Calculated properties

Compound, Symmetry, System, Functional, Harmonic mean of the directional hole effective masses [m_e]
SnGeSi2O8, "Pmmm, #47", +1% [010] uniaxial strain, revPBE+D3(BJ), 1.493